Simulation summary

We ran DFT (r2SCAN) on a (001) slab of barium cuprate (BaCuO2) [Cmcm, no. 63] (4.0 Å film) and found that its computed smallest direct gap is 0.710 eV.
We ran PET-MAD-S 1.6+D3(BJ) (machine-learned potential) on GaAlIn6P2Sb6 [Imm2, no. 44] and found that its atomic volume is 31 Å^3/atom.
When a (11-20) slab of sodium tantalate (NaTaO3) [R3c, no. 161] (8.2 Å film) is calculated with PBE0@PBE, the computed smallest direct gap is 5.405 eV. As measured, bulk NaTaO3 (perovskite, Pnma) has a band gap of 4.0 eV (powder, solid-state synthesis at 850 °C).
When a (010) slab of ZnCd3Se2Te2 [Cm, no. 8] (8.9 Å film) is calculated with DFT (PBE), the average distance from each atom to its closest neighbor is 2.605 Å, the film thickness t from the outermost nuclear positions is 7.572 Å and the closest atom–atom distance is 2.429 Å.